Calculated properties

1. diamond cubic silicon (space group Fd-3m), Nb_{i} defect, charge 0, spin 1/2, about C3v symmetry, nucleus: Si with 4 Si at 2.35 to 2.48 Å and 1 Nb at 2.74 Å, 2.74 Å from the atom with the most spin, mean of 3 alike: PBEsol on HSE06 geometries (remark: sensitive to the k-mesh) net spin on the atom (in its Voronoi cell) 0.056 electrons